Calculated properties

r²SCAN run on MnBi2Te4 [R-3m], -4.5% uniaxial strain along [11-20] finished: magnetization M = 0.71 μB/atom
PBEsol run on Sc3Ga2AlN6 [Cm, No. 8] (remark: doubtful: it includes the strain energy of another functional's geometry) finished: heat of formation = -1.29 eV/atom
PBE run on BaHfO2F2 [R3m, No. 160] finished: calculated lowest direct bandgap = 4.710 eV
r²SCAN+rVV10 run on ZrNbMn [Imma] (remark: doubtful: it includes the strain energy of another functional's geometry) finished: heat of formation = -0.02 eV/atom
PBE run on CdFe2SiO6 [P-3m1, No. 164] finished: magnetization M = 0.70 μB/atom
LDA run on ordered NbMoS0.5Se3.5 [P3m1, No. 156], +1.6% strain along the [1-100] axis, no transverse cell relaxation finished: calculated VBM–CBM gap = 0.00 eV
PBEsol run on Ge2ZrO6 [Immm, No. 71] finished: hole conductivity effective mass (directional harmonic mean) = 1.614 mₑ
CHGNet 0.3.0 (machine-learned potential) run on ordered Sc0.75Al0.25N [Cmmm, No. 65], [001] axis strained uniaxially by +2% finished: volume per atom = 10.8 Å³/atom